DFT results

gas-phase reaction SiF3I → SiF2I + F by PBE0-D3(BJ) => initial-state Si-F bond length for the ligand that is lost 1.570 Å, total bond order to the leaving ligand (Wiberg-Mayer analysis) 0.68, relaxed force constant of the dissociating bond 593 N/m, Bader charge of the leaving ligand in the reactant -0.84 e, electronic dissociation energy to frozen fragments 637 kJ mol⁻¹
gas-phase reaction SiHF3 → SiHF2 + F by PBE0-D3(BJ) => initial-state Si-F bond length for the ligand that is lost 1.573 Å, total bond order to the leaving ligand (Wiberg-Mayer analysis) 0.69, relaxed force constant of the dissociating bond 591 N/m, Bader charge of the leaving ligand in the reactant -0.85 e, electronic dissociation energy to frozen fragments 666 kJ mol⁻¹
gas-phase reaction SiF3(NH2) → SiF2(NH2) + F by PBE0-D3(BJ) => initial-state Si-F bond length for the ligand that is lost 1.578 Å, total bond order to the leaving ligand (Wiberg-Mayer analysis) 0.67, relaxed force constant of the dissociating bond 570 N/m, Bader charge of the leaving ligand in the reactant -0.85 e, electronic dissociation energy to frozen fragments 666 kJ mol⁻¹
gas-phase reaction SiF3(OH) → SiF2(OH) + F by PBE0-D3(BJ) => initial-state Si-F bond length for the ligand that is lost 1.572 Å, total bond order to the leaving ligand (Wiberg-Mayer analysis) 0.68, relaxed force constant of the dissociating bond 592 N/m, Bader charge of the leaving ligand in the reactant -0.85 e, electronic dissociation energy to frozen fragments 666 kJ mol⁻¹
gas-phase reaction SiCpF3 → SiCpF2 + F by PBE0-D3(BJ) => initial-state Si-F bond length for the ligand that is lost 1.579 Å, total bond order to the leaving ligand (Wiberg-Mayer analysis) 0.68, relaxed force constant of the dissociating bond 565 N/m, Bader charge of the leaving ligand in the reactant -0.85 e, electronic dissociation energy to frozen fragments 664 kJ mol⁻¹
gas-phase reaction SiF3(acac) → SiF2(acac) + F, acac: acetylacetonato by PBE0-D3(BJ) => initial-state Si-F bond length for the ligand that is lost 1.612 Å, total bond order to the leaving ligand (Wiberg-Mayer analysis) 0.61, relaxed force constant of the dissociating bond 465 N/m, Bader charge of the leaving ligand in the reactant -0.85 e, electronic dissociation energy to frozen fragments 675 kJ mol⁻¹